{"compound": "Ba3Mn2Cd4Sb6", "space_group": "P-3m1", "method": "r2SCAN+rVV10, averaged at 300 K", "mean hole mass [mₑ]": 0.42}
{"compound": "DyCrO3", "space_group": "Pnma", "method": "r2SCAN+U, averaged at 300 K", "mean hole mass [mₑ]": 3.74}
{"compound": "Ag2ZnSnS4", "space_group": "I-4", "method": "r2SCAN+rVV10, averaged at 300 K", "mean hole mass [mₑ]": 0.76}
{"compound": "m-Li2ZrO3", "method": "r2SCAN+rVV10, averaged at 300 K", "mean hole mass [mₑ]": 2.30}
{"compound": "PtGeS3", "space_group": "Pmma", "method": "a calculation of effective masses (r2SCAN on HSE06+D3's structure, without spin-orbit coupling)", "mean hole mass [mₑ]": 0.59, "density-of-states mass of the electrons [mₑ]": 0.30, "electron mass in the lightest direction [mₑ]": 0.27, "electron mass in the heaviest direction [mₑ]": 0.39, "electrons' distance to the next band at their edge [eV]": 1.02, "density-of-states mass of the holes [mₑ]": 0.67}
{"compound": "BaCuSbSe3", "space_group": "P21/m", "method": "a calculation of effective masses (r2SCAN on HSE06's structure, without spin-orbit coupling)", "mean hole mass [mₑ]": 1.28, "density-of-states mass of the electrons [mₑ]": 0.43, "electron mass in the lightest direction [mₑ]": 0.14, "electron mass in the heaviest direction [mₑ]": 1.62, "electrons' distance to the next band at their edge [eV]": 0.73, "density-of-states mass of the holes [mₑ]": 3.55}
{"compound": "Hg2TeO3", "space_group": "Pma2", "method": "r2SCAN+rVV10, averaged at 300 K", "mean hole mass [mₑ]": 0.86}
{"compound": "ZrMo2O8", "space_group": "C2/m", "method": "r2SCAN+rVV10, averaged at 300 K", "mean hole mass [mₑ]": 3.03}
{"compound": "ordered NaCd0.5Zn0.5P", "space_group": "Pmmn", "method": "a calculation of effective masses (r2SCAN on HSE06's structure, without spin-orbit coupling)", "mean hole mass [mₑ]": 0.27, "density-of-states mass of the electrons [mₑ]": 0.14, "electron mass in the lightest direction [mₑ]": 0.09, "electron mass in the heaviest direction [mₑ]": 0.33, "electrons' distance to the next band at their edge [eV]": 0.44, "density-of-states mass of the holes [mₑ]": 0.62}
{"compound": "Mn3GeSeS3", "space_group": "R3m", "method": "r2SCAN+rVV10, averaged at 300 K", "mean hole mass [mₑ]": 0.11}
{"compound": "LiBa2CuAs2", "space_group": "Pmma", "method": "r2SCAN, averaged at 300 K", "mean hole mass [mₑ]": 0.34}
{"compound": "SrMn2Sb2", "space_group": "P-3m1", "method": "r2SCAN+rVV10, averaged at 300 K", "mean hole mass [mₑ]": 0.42}